{"formula": "GaInZnO4", "sg": "R3m, No. 160", "case": "vacant O lattice site, ordered model, O site with 1 Ga and 3 In nearest neighbors, neutral defect density 1e20 cm⁻³, isotropic average", "xc": "r2SCAN + T-matrix and Boltzmann transport", "remark": "this method missed its lab check; the real, disordered material conducts heat much less well; probably a little high, from the phonon mesh; a lower structure may have been missed; this charge state may not be the stable one", "added thermal resistivity at 300 K [m K/kW]": 17}